DFT results

We ran DFT (PBEsol) on monoclinic Cd2TaN3 (space group C2/m, monoclinic) and found that its formation energy from the elements is -0.18 eV/atom.

We ran DFT (LDA) on cubic BaSnS3 (space group Pm-3m, cubic) (under 12 GPa pressure) and found that its K0 is 122 GPa.

When FeRhO4 (space group Imm2) is calculated with DFT (PBEsol), the formation energy from the elements is -1.10 eV/atom.

We ran DFT (PBEsol) on tetragonal Rb2MnBr4 (space group I4/mmm, tetragonal) (remark: not the ground state) and found that its elastic constant C44 is 4.68 GPa, its maximum site-projected spin moment is 4.484 Bohr magnetons, its Poisson's ratio (Voigt–Reuss–Hill average) is 0.318, its aggregate compressional wave velocity VP is 2.764 km/s, its polycrystalline transverse sound velocity is 1.427 km/s and its Debye temperature (elastic) is 147.8 K.

When tetragonal K2ZnCl2Br2 (space group I4/mmm, tetragonal) (lattice fixed to that of K2CdCl2Br2) is calculated with hybrid DFT (HSE06), the calculated minimum vertical band gap is 4.280 eV.

When cubic TiFe4Ir (space group F-43m, cubic) (↑↑↓↓) is calculated with hybrid DFT (HSE06), the magnetic moment per atom is 0.13 Bohr magnetons per atom.

When Ag8Zr (space group I4/mmm) is calculated with hybrid DFT (HSE06), the electronic DOS in a window of about ±0.2 eV centered on the Fermi energy is 0.509 states/eV per atom.

We ran DFT (LDA) on Sb4S2Se3Te (space group Pm) (remark: doubtful: it includes the strain energy of another functional's geometry) and found that its formation energy from the elements is -0.24 eV/atom.